Calculated properties

We ran SCAN on Al₃YO₆ in R3 (on the lattice of InAl3O6) and found that its electron band mass is 0.49 mₑ. We ran DFT (PBEsol) on orthorhombic Ru₂Si₃ and found that its electron band mass is 1.30 mₑ. As measured, Ru2Si3 (Pbcn) has an electron mass of 3.9 m_e (orthorhombic, derived from temperature dependence of transport, Hall mobility and Seebeck). We ran DFT-LDA on Zn₄CdMgS₆ in R3m (+0.5% biaxial strain in the (11-20) plane) and found that its electron band mass is 0.17 mₑ. We ran DFT (PBE) on Zn₄MgO₅ in Cm (-3.6% biaxial strain in the (100) plane, other dimensions held) and found that its electron band mass is 0.21 mₑ. We ran r2SCAN meta-GGA on cubic diamond (C) (-3% biaxial strain in the (001) plane, other dimensions held) and found that its electron band mass is 0.37 mₑ. As measured, unstrained C (diamond, Fd-3m) has an electron mass of 0.386 m_e (single crystal, conductivity, time-resolved cyclotron resonance). We ran DFT-LDA on Pb4SSe3 in Pmm2 (remark: doubtful: the gap is so narrow that the bands may be inverted) and found that its electron band mass is 0.12 mₑ. When InScN2 in P3m1 (on the lattice of InGaN2) is calculated with PW91, the electron band mass is 0.24 mₑ. We ran DFT-LDA on AlGa₂N₃ in Cmc2₁ (-1.6% biaxial strain in the (001) plane) and found that its electron band mass is 0.24 mₑ. We ran r²SCAN+D3(BJ) on AlGaIn₂P₄ in Cm (on the lattice of In2GaAlAs4) and found that its electron band mass is 0.09 mₑ. When PbZrSr₂O₆ in P4mm is calculated with r²SCAN+rVV10, the electron band mass is 0.25 mₑ. When cinnabar-type HgSe in P3221 is calculated with DFT-LDA, the electron band mass is 1.48 mₑ. When HgSe (zinc blende, F-43m) is measured, the electron mass is 0.03 m_e. When a 2D slab of As₄Se₃S₃ is calculated with DFT (PBEsol), the electron band mass is 0.90 mₑ.